Simulation summary

compound & symmetry & case & functional & remark & isotropic part of the ²⁵Mg hyperfine tensor [MHz] & ²⁵Mg axial hyperfine parameter b (A∥ = a + 2b) [MHz] \\
\hline
MgO & Fm-3m & Ag on Mg's site, charge 0, spin 1/2, about D4h symmetry, nucleus: Mg with 6 O at 2.09 to 2.13 Å, 2.99 Å from the atom with the most spin, mean of 8 alike & HSE & the isotropic part lacks core polarization & 0.61 & -0.10 \\
BN & F$\bar{4}$3m, no. 216 & substitutional Mg impurity at the B site, charge 0, spin 1/2, about C3v symmetry, nucleus: Mg with 4 N at 1.82 to 1.87 Å, part of the defect, 1.87 Å from the atom with the most spin & PBEsol on HSE06 geometries & the isotropic part lacks core polarization & 3.46 & -2.41 \\